{"formula": "hexagonal NiCa6Sb2", "sg": "P-62m", "case": "As on the Sb site (As_{Sb}), on 1 of 12 sublattice sites", "xc": "PET-MAD-S 1.6 (machine-learned potential)", "substitution energy E_sub [eV]": -0.11}
{"formula": "triclinic MnSb2S4", "sg": "P-1", "case": "Cl on the S site (Cl_{S}) (site 2 of 4), on 1 of 16 sublattice sites", "xc": "PBEsol+DMFT", "remark": "not the ground state", "largest lasting magnetic moment of any d shell in the paramagnetic regime [Bohr magnetons]": 4.793, "maximum instantaneous local moment of a d shell [Bohr magnetons]": 4.816}
{"formula": "(11-20)-oriented trigonal Co2Rh3Ru surface", "sg": "P3m1", "case": "7.9 Å slab", "xc": "PBEsol", "electron work function [eV]": 4.59}
{"formula": "(110)-oriented orthorhombic Ga3N2P surface", "sg": "Cmc2_1", "case": "10.2 Å slab", "xc": "HSE06", "average nearest-neighbor distance ⟨dNN⟩ [Å]": 1.990, "slab thickness d between the centres of the outermost atoms [Å]": 9.173, "smallest interatomic separation [Å]": 1.845}